Simulation summary

We ran PBEsol on rock salt Zn0.67Mg0.33O with La on 12.5% of the cation sites and compensating vacancies on 6.25% of the cation sites (stress-free, one quasi-random Zn23Mg16La6O48 cell) (remark: the same calculation in r2SCAN+rVV10 missed its lab check) and found that its energy relative to the wurtzite phase is 52.1 meV per formula unit. We ran HSE06 on r2SCAN+rVV10 geometries on zinc-blende-type AlN alloyed with Ga and Lu at cation fractions of 4.17% and 4.17%, respectively (stress-free, one quasi-random Al44Ga2Lu2N48 cell) (remark: not checked against measurements) and found that its energy relative to the wurtzite phase is 55.4 meV per formula unit. When rock salt Al0.75Sc0.25N with As on 4.17% of the anion sites (stress-free, one quasi-random Al36Sc12N46As2 cell) is calculated with PBEsol (remark: the same calculation in r2SCAN+rVV10 missed its lab check), the energy relative to the wurtzite phase is 179.0 meV per formula unit. We ran LDA on Mg-W co-doped h-BN-like AlN (37.5% Mg, 12.5% W of cation sites), constrained to be planar (stress-free, one quasi-random Al24Mg18W6N48 cell) (remark: not checked against measurements; a structure has almost no gap, so the k-mesh may be too coarse; sensitive to the k-mesh or electronic state) and found that its energy relative to the wurtzite phase is -17.4 meV per formula unit. When layered hexagonal Zn<sub>0.67</sub>Mg<sub>0.33</sub>O alloyed with Ca (16.7% of the cation sublattice), flat layers imposed (stress-free, one quasi-random Zn24Mg16Ca8O48 cell) is calculated with LDA (remark: not checked against measurements), the energy relative to the wurtzite phase is 12.9 meV per formula unit. When zinc-blende-type Al<sub>0.75</sub>Sc<sub>0.25</sub>N alloyed with Ca and Hf at cation fractions of 8.33% and 8.33%, respectively (stress-free, one quasi-random Al28Sc12Hf4Ca4N48 cell) is calculated with LDA (remark: not checked against measurements), the energy relative to the wurtzite phase is 123.1 meV per formula unit. When Li-Y co-doped h-BN-like ZnO (16.7% Li, 16.7% Y of cation sites), constrained to be planar (stress-free, one quasi-random Zn32Li8Y8O48 cell) is calculated with r2SCAN (remark: not checked against measurements), the energy relative to the wurtzite phase is 65.3 meV per formula unit. When Be+Sn co-substituted rocksalt GaN (cation-site fractions: 4.17% Be, 4.17% Sn) (stress-free, one quasi-random Ga44Be2Sn2N48 cell) is calculated with r2SCAN (remark: the same calculation in r2SCAN+rVV10 missed its lab check), the energy relative to the wurtzite phase is 908.5 meV per formula unit. When Na+Al co-substituted rocksalt ZnO (cation-site fractions: 4.17% Na, 4.17% Al) (stress-free, one quasi-random Zn44Na2Al2O48 cell) is calculated with r2SCAN+rVV10 (remark: this method missed its lab check), the energy relative to the wurtzite phase is 121.0 meV per formula unit. We ran r2SCAN on rock salt Al0.75Sc0.25N with P on 4.17% of the anion sites (stress-free, one quasi-random Al36Sc12P2N46 cell) (remark: the same calculation in r2SCAN+rVV10 missed its lab check) and found that its energy relative to the wurtzite phase is 287.8 meV per formula unit. When zinc blende ZnO with Si on 4.17% of the cation sites and compensating vacancies on 4.17% of the cation sites (stress-free, one quasi-random Zn44Si2O48 cell) is calculated with PBEsol (remark: not checked against measurements), the energy relative to the wurtzite phase is 15.4 meV per formula unit. We ran HSE06 on r2SCAN+rVV10 geometries on layered hexagonal (held flat) Zn0.67Mg0.33O with Ga on 8.33% of the cation sites and compensating vacancies on 4.17% of the cation sites (stress-free, one quasi-random Zn26Mg16Ga4O48 cell) (remark: not checked against measurements) and found that its energy relative to the wurtzite phase is 28.0 meV per formula unit.